According to DFT-PBEsol, Si3Ge2Sn (space group I-4m2) has a lowest Γ-point phonon frequency excluding acoustic modes (imaginary reported as negative) of 62.31 cm⁻¹, an orientation-averaged phonon thermal conductivity at 300 K of 22.63 W m⁻¹ K⁻¹, a lattice thermal conductivity κ$_{⊥}$ (normal to c) at 300 K of 26.43 W m⁻¹ K⁻¹ and an average κ$_{L}$ at 300 K (isotopically pure) of 24.88 W m⁻¹ K⁻¹.
At the DFT-PBEsol level, the Hf-Ti-Os-Al compound HfTi$_{2}$Os$_{3}$Al$_{6}$ (space group No. 44) shows an average volume per atom of 15 Å³/atom.